When CsMgZn3As3 [No. 25] is calculated with LDA, the calculated minimum direct energy gap is 0.326 eV. When MgCd2Zn3S6 [No. 156] (ε_biax = -1% in the (11-20) plane) is calculated with HSE06, the relative change in the (11-20) interplanar spacing is 0.879 %. When Ba2ScS4 [No. 139] is calculated with SevenNet-l3i5 (machine-learned potential), the ΔH_f is -1.8 eV/atom. When RhCuAl6 [No. 187] is calculated with PBEsol, the atomic volume is 15 A^3/atom.